First-principles data

We ran scalar-relativistic PBE0 on the Ba + Hg system (two neutral atoms in free space) (lowest potential curve found, separated-atom asymptote set to zero) (remark: not checked against measurements) and found that its E_int at R = 1.5 Å is 47.07 eV, its E_int at R = 1.6 Å is 32.63 eV, its E_int at R = 1.8 Å is 16.23 eV, its E_int at R = 2 Å is 8.438 eV, its E_int at R = 2.2 Å is 4.581 eV and its E_int at R = 2.4 Å is 2.506 eV.

When a Si vacancy with added 2 H near the interface of SiO2 on the polar faces of 4H-SiC (3.2 Å from the SiO2/4H-SiC(0001) Si-face interface (interface 1), on the 4H-SiC side) is calculated with HISS (remark: one site in one model; shallow levels aren't counted; a broken-symmetry spin state), the lowest-formation-energy charge state with the Fermi level at the valence band edge of 4H-SiC is 0.00 e and the most stable charge state when EF lies at the CBM of 4H-SiC is -2 e.

When a surface Zn atom (bonded to H and 3 O; 0.9 Å below the adsorbate-free surface's top heavy atom) beside intact adsorbed SiHCl3 on bare non-crystalline InGaZnO4 (coverage = 0.86/nm2) is calculated with HSE06 ΔSCF on r2SCAN+rVV10 geometries (remark: its lab check passed, but had no case like this; one small patch, and a learned potential made the glass; partly dissociated, with a bond stretched by over 18%; its calibration, in a metal, may not carry over; at best metastable, as a reacted form is lower), the Zn 2p3/2 binding energy (referenced to the vacuum level of the adsorbate-free surface, calibrated to one measured line) is 1028.61 eV.

We ran HSE06 hybrid DFT on the O vacancy in W(110)/a-SiO2/W(110) with Δn_O = +1.8 nm⁻² (distance to the outermost electrode plane 7.5 Å, interface 1, in am-SiO2, coordination 2 Si, sheet density 8.8×10¹³ cm⁻²) (remark: one site in one model) and found that its defect charge state in electronic equilibrium with the electrode is 0.00 e, its electron transfer to the electrode from the defect (QTAIM/Bader), number of electrons is 0.15 and its minimum Si–Si separation across the vacancy is 2.43 Å.

When a Zn atom (neighbours O at 1.96, 1.96, 2.06 and 2.07 Å; nearest metal Zn at 2.88 Å; 4.1 Å from the defect) at an O vacancy (charge +1; the missing O was bonded to 1 Ga and 3 Zn; nearest metals Ga at 1.9 Å, Zn at 2.2 Å, Zn at 2.3 Å, Zn at 2.5 Å and Zn at 3.5 Å) in amorphous GaZnO_x (Ga/Zn = 1/2) is calculated with r2SCAN meta-GGA (remark: not checked against measurements; a learned potential made the glass; it may ionize in a larger cell; the isotropic part lacks core polarization; this form is never the stable one in HSE06), the isotropic ⁶⁷Zn hyperfine coupling constant is 15.2 MHz, the smallest-magnitude principal component of the zinc-67 hyperfine interaction is 14.7 MHz, the intermediate-magnitude principal component of the zinc-67 hyperfine interaction is 14.9 MHz and the principal ⁶⁷Zn hyperfine coupling constant of largest magnitude is 16.0 MHz.

We ran ωB97M-V/SMD//B3LYP-D4 on the third intermediate in the aqueous cleavage of the Si-Si bond of SiH2F-SiH3 (a cluster model of silicon) by HF2⁻ (3 further explicit waters, etchant at 1 mol/L, associative path; at this point: with the bond broken and a new group on the center) and found that its partial charge on the central Si from IAO population analysis is 1.49 e and its IAO charge on the leaving Si is -0.27 e.

When the aqueous conversion of [CeF(OH)(H2O)5]⁺ (distorted capped trigonal prismatic, doublet) to [CeF(OH)(H2O)4]⁺ (octahedral, doublet) (liquid water as the balancing species) is calculated with LC-ωPBE-D3(BJ)/SMD//B3LYP-D4 with no outer waters (remark: not checked against measurements), the standard-state Gibbs free energy change (25 °C) is -13.2 kJ/mol.

We ran PBE0-D3(BJ)//ωB97X-D3(BJ) on the gas-phase dissociative electron attachment e⁻ + SiEtCl → SiCl⁻ + C2H5 (remark: not checked against measurements) and found that its reaction threshold energy from thermochemistry at 0 K is 1.54 eV.